Simulation summary

La3Sc3Tl2C2 (P-4m2), +3% biaxial strain in the (001) plane
functional: PET-OMat-S (machine-learned potential)
volume: 25 Å³ per atom

Co₃NiCu intermetallic (R3m), -1.6% uniaxial deformation along [0001]
functional: DFT-PBEsol
volume: 10 Å³ per atom

calcite-type nitrate of soda, -1.2% equibiaxial strain in (0001)
functional: PBE+D3
energy relative to the unstrained cell: 0.730 meV/atom
mean in-plane stress, positive in tension: -0.767 GPa

tungsten niobium oxide (WNbO₄) (Cmmm)
functional: rev-vdW-DF2
volume: 12 Å³ per atom